Simulation summary

| compound | space group | functional | remark | formation energy [eV per atom] |
|---|---|---|---|---|
| Ti7TaSiC3 | #8 | RPBE | doubtful: it includes the strain energy of another functional's geometry | -0.4 |
| NaMg4LaAs4 | #10 | r2SCAN | doubtful: it includes the strain energy of another functional's geometry | -1.0 |
| ordered Sc0.5In0.5N | #166 | PBEsol | - | -1.1 |
| ordered Hf0.5Ti0.5Se2 | #164 | MACE-MPA-0 (machine-learned potential) | doubtful: it includes the strain energy of another functional's geometry | -1.2 |